[r²SCAN] tetragonal Ca2InSn (P4/mmm): quadrupole coupling size (In) = 305 MHz, highest NQR line (In) = 50.8 MHz, field gradient Vzz (Sn) = -20.6 ×10²¹ V/m², field gradient's asymmetry (Sn) = 0.00